Task: estimate the RPBE ΔSCF on r²SCAN+rVV10 geometries result for a W atom (in F3W; bonded to 3 F, and to 2 Ru of the surface) of the adsorbed product of the step WF4* → WF3* + F* (earlier: WF6 dissociates at its bond to F, then the fragment gives F to the face) on bare Ru(0001) (coverage 0.99 per nm²) (remark: not checked against measurements; the product may have lower forms; less sure for a transition metal in a compound).
Answer: W 4f7/2 binding energy shift relative to W bonded to 6 F in gas-phase WF$_{6}$, with the work function of the adsorbate-free surface added -7.85 eV

Q: What does PBEsol ΔSCF on r²SCAN+rVV10 geometries give for a W atom (in C8H18N2W; bonded to 2 N, and to 2 O of the surface) of the adsorbed product of the step O-H* + O-W(NtBu)2(NMe2)* → (O)2W(NtBu)2* + HNMe2 (earlier: W(NtBu)2(NMe2)2 binds at O-H and loses NMe2 as HNMe2) on amorphous SiO$_{2}$ bearing 4.1 OH groups per square nanometer (surface concentration Γ = 0.69 nm⁻²) (remark: not checked against measurements; one small patch, and a learned potential made the glass; the surface is metastable, as it has a lower form; the product may have lower forms; less sure for a transition metal in a compound)?
A: The core-level W 4f7/2 binding-energy shift (relative to W bonded to 4 N in gaseous W(NtBu)2(NMe2)2) is 1.39 eV.